DFT results

* interstitially incorporated Ni in amorphous Nb2O5, q = 0, average of the lowest-energy sites of the cells: r²SCAN (remark: a learned potential made the glass; charge or spin leaves the guest in some cells; an electronic state is unsure) Bader partial charge of nickel 0.73 e, total magnetisation 0.0 μB